Simulation summary

Task: estimate the r2SCAN+rVV10 result for pyrrole adsorbed on amorphous SiO2 with 4.1 F per nm² (intact molecule, surface coverage 0.69 nm^-2) (remark: one small patch, and a learned potential made the glass; the surface is metastable, as it has a lower form).
Answer: shortest nonbonded distance from adsorbate H to surface F 2.38 Å

Task: estimate the r2SCAN+rVV10 result for SiMe3(NHSiMe3) adsorbed on fluorinated α-Al2O3(0001), with 15.3 bridging F per nm² (intact molecule, surface coverage 0.73 nm^-2).
Answer: shortest nonbonded distance from adsorbate H to surface F 2.47 Å

Task: estimate the r2SCAN+rVV10 result for HfCp2Me2 adsorbed on β-Si3N4(0001) with 6.0 F and 6.0 NH per nm² (coverage 0.67 per nm², intact) (remark: at best metastable, as a reacted form is lower in r2SCAN+rVV10).
Answer: shortest nonbonded distance from adsorbate H to surface F 2.39 Å and largest change in Hf-C bond length on adsorption 0.031 Å